- a-HfO2 with an OH site density of 6.7 sites/nm², reaction SiCl4 → SiCl3* + Cl*, lateral cell area: 1.19 nm²: r2SCAN+rVV10 (remark: one patch of a glass that a learned potential made) Si–O separation at the saddle point for the bond that forms 1.74 angstrom, Cl–Hf separation at the saddle point for the bond that forms 2.64 angstrom, d_TS(Si–Cl) of the bond cleaved in the reaction 3.18 angstrom, lower limit of the transition-state imaginary frequency 56 cm-1